DFT results

MACE-MPA-0 (machine-learned potential) gives BeHg2ZnTe4 (R3m) a bulk modulus of 42 GPa.